Calculated properties

Q: What does PET-MAD give for the (101) surface of MgIrGe [Pnma]?
A: The MLIP molecular adsorption energy of CH$_4$ (MLIP-relaxed structures) is -0.27 eV and the CH$_4$ dissociation final-state energy E$_{FS}$ (adjacent fragments, ML potential energies and geometries) is 0.01 eV.

Q: What does PET-MAD give for a (210)-oriented surface of LuIrIn [Pnma]?
A: The MLIP molecular adsorption energy of CH$_4$ (MLIP-relaxed structures) is -0.36 eV and the CH$_4$ dissociation final-state energy E$_{FS}$ (adjacent fragments, ML potential energies and geometries) is -0.26 eV.

Task: estimate the PET-MAD result for the (210) surface of LaIrZn [Pnma].
Answer: MLIP molecular adsorption energy of CH$_4$ (MLIP-relaxed structures) -0.33 eV

Task: estimate the PET-MAD result for a (001)-oriented surface of ScZrNi$_2$Sn$_2$ [P-4m2].
Answer: MLIP molecular adsorption energy of CH$_4$ (MLIP-relaxed structures) -0.46 eV